Formula, Space group, Case, Theory, Remark, Formation energy E_f [eV]
Hf5Si4, P-31m, "neutral V_Si defect (8-fold site), 54-atom supercell, Si-rich conditions", SevenNet-l3i5 (machine-learned potential), -, 0.31
Mn2Rh9Cu, P4/mmm, "neutral Mn_Cu defect, 48-atom supercell, elemental reference states", PBEsol, -, -0.77
TiMo3Ga2C2, P3m1, "neutral V_Ga defect (next to 6 Ga and 6 Mo), 32-atom supercell, elemental reference states", SevenNet-l3i5 (machine-learned potential), -, 1.90
SnSi7C2Ge6, Imm2, "neutral Si_Ge defect (site 1 of 3), 32-atom supercell, elemental reference states", r²SCAN, -, -0.09
Sc2PdAg, Fm-3m, "neutral V_Pd defect, 32-atom supercell, elemental reference states", PET-MAD-S 1.6 (machine-learned potential), -, 2.58
W3VS7Se, Pm, "neutral vanadium antisite on the W site (next to 4 S and 2 Se), 24-atom supercell, elemental reference states", LDA, doubtful: it includes the strain energy of another functional's geometry, -0.03
rocksalt PbPo, -, "neutral Pb_Po defect, 32-atom supercell, Po-rich conditions", vdW-DF-cx, doubtful: it includes the strain energy of another functional's geometry, 2.31
Y6C2N, C2/m, "neutral C vacancy, 36-atom cell, from the pure elements", PBEsol, -, 1.50
TaMo3Ge4Si4, Pm, "neutral C_i defect, 24-atom supercell, elemental reference states", PBEsol, -, 2.67
Zr6C5O, C2/m, "neutral V_C defect (site 2 of 3), 36-atom supercell, elemental reference states", LDA, doubtful: it includes the strain energy of another functional's geometry, 1.48
Li2SnGeS4, Cm, "neutral Ge vacancy, 32-atom cell, from the pure elements", rev-vdW-DF2, doubtful: it includes the strain energy of another functional's geometry, 4.06
SrCaMgPAs, Cmc21, "neutral V_Ca defect, 60-atom supercell, elemental reference states", r²SCAN, -, 4.64
Sn4Ge11Si, P3m1, "neutral Ge_Sn defect (site 1 of 4), 48-atom supercell, elemental reference states", HSE06, doubtful: it includes the strain energy of another functional's geometry, -0.22
Ca2AgIn8, P4/mmm, "neutral Ca vacancy, 33-atom cell, from the pure elements", SevenNet-0 (machine-learned potential), -, 1.59
Sc4InGa3N8, P3m1, "neutral N vacancy (site 7 of 8), 48-atom cell, from the pure elements", r²SCAN, -, 3.40
Mg2IrCuO6, R3, "neutral Mg vacancy (site 1 of 2), 40-atom cell, from the pure elements", r²SCAN, doubtful, 7.03
NbVRu2, P4/mmm, "neutral Nb vacancy, 32-atom cell, from the pure elements", HSE06, doubtful: it includes the strain energy of another functional's geometry, 2.67
TiNb2Ge6, C222, "neutral V_Nb defect, 36-atom supercell, elemental reference states", PET-OMAD-S (machine-learned potential), -, 3.09
CsLiZrF6, P312, "neutral O_i defect, 27-atom supercell, elemental reference states", WC, -, 2.29
AuCuSn3, P-1, "neutral Cu-on-Au antisite, 30-atom cell, from the pure elements", SevenNet-0 (machine-learned potential), -, 0.59
TaAs2, C2/m, "neutral V_As defect (6-fold site), 36-atom supercell, Ta-rich conditions", MS0, doubtful: it includes the strain energy of another functional's geometry, 2.29
MgSc2Au4In, R-3m, "neutral V_In defect, 32-atom supercell, elemental reference states", PET-OMat-S (machine-learned potential), -, 1.57
Ca2La4As3N2, I4/mmm, "neutral V_As defect (8-fold site), 33-atom supercell, elemental reference states", r2SCAN+rVV10, -, 4.50
Cd5Se4Te, I-4, "neutral Te_i defect, 30-atom supercell, elemental reference states", PBEsol, -, 1.88